{"compound": "BaYNO", "space_group": "Pca2₁", "system": "(110) facet, thickness t = 10.9 Å", "method": "HLE17", "IP [eV]": 2.9}
{"compound": "ZrTeHI", "space_group": "R3m", "system": "nanosheet, 1-layer slab", "method": "r2SCAN-L", "remark": "doubtful", "IP [eV]": 4.5}
{"compound": "Na₅HCl₄", "space_group": "I4/mmm", "system": "(100) facet, thickness t = 3.9 Å", "method": "TASK", "IP [eV]": 5.6}
{"compound": "Pt2Se3Te", "system": "sheet", "method": "rVV10", "IP [eV]": 5.3}
{"compound": "CdHgTe₂", "space_group": "Pnma", "system": "(100) facet, thickness t = 11.6 Å", "method": "TASK", "IP [eV]": 5.4}
{"compound": "Ag2PdF4", "system": "(010) film, about 9 Å thick (on the ordered crystal's own axes)", "method": "DFT-r2SCAN", "IP [eV]": 6.1}
{"compound": "Ge₅Si", "space_group": "P2₁/m", "system": "(010) facet, d_slab = 6.0 Å, hydrogen termination", "method": "DFT-HSE06", "IP [eV]": 4.9}
{"compound": "Al₂V₂O₇", "space_group": "C2/c", "system": "(001) facet, thickness t = 9.7 Å", "method": "DFT-r2SCAN", "IP [eV]": 5.6}
{"compound": "CaLaAgSe3", "space_group": "P21/m", "system": "(010) surface, 8.3 Å film", "method": "N12-SX", "IP [eV]": 6.2}
{"compound": "TeP2O6F2", "space_group": "P-3", "system": "sheet, 2 layers", "method": "PBEsol+D3(BJ)", "IP [eV]": 7.3}
{"compound": "Ag₂HgGeS₂Se₂", "space_group": "Fmm2", "system": "(110) facet, thickness t = 14.4 Å", "method": "DFT-HSE06", "IP [eV]": 6.5}
{"compound": "CsYHgSe₃", "space_group": "Cmcm", "system": "(110) facet, thickness t = 8.1 Å", "method": "DFT-r2SCAN", "IP [eV]": 5.4}
{"compound": "YSI", "space_group": "Pmmn", "system": "nanosheet, 2 layers thick", "method": "HISS", "IP [eV]": 7.7}
{"compound": "ScInSnF₆", "space_group": "P3", "system": "nanosheet, 2 layers thick", "method": "HSE12s", "remark": "doubtful", "IP [eV]": 8.0}
{"compound": "Pb₂SSe", "space_group": "I4₁/amd", "system": "(110) facet, thickness t = 8.5 Å", "method": "DFT-HSE06", "IP [eV]": 5.0}
{"compound": "Ag2ClBr", "space_group": "Fmm2", "system": "(010) surface, 5.9 Å film", "method": "HSEsol", "IP [eV]": 6.9}